DFT results

| crystal | symmetry | functional | lattice parameter a [Å] | unit-cell parameter c [Å] | theoretical density [g/cm3] | nearest-neighbor distance averaged over all atoms [Å] |
|---|---|---|---|---|---|---|
| AsBaPRh2 | I4mm | r2SCAN | 3.987 | 12.96 | 7.239 | 2.569 |